Benchmark for Nb3B2 (P4/mbm)

Lattice constant a. Measurements give 6.185 Å (U3Si2 type). Calculations give 6.207 Å with DFT (r2SCAN), 6.212 Å with DFT (PBE) and 6.164 Å with DFT (PBEsol).

Lattice thermal conductivity at 300 K. Experiment gives 12 W/(m K) (thermal conductivity, 300 K). Calculations give 150 W/(m K) with DFT (r2SCAN).

Thermal expansion at 300 K. Measurements give 13.8 10⁻⁶/K (300 to 1300 K). Calculations give 5.3 10⁻⁶/K with DFT (r2SCAN).